Simulation summary

Within PET-MAD-S 1.6 (machine-learned potential), Ta2CSi [R-3m] is found to have a volume of 14 Å³/atom.
Mo2Se3Te [Imm2] ((010) biaxial strain, ε = +1.5%) was studied in PBE+D3(BJ), where its volume equals 21 Å³/atom.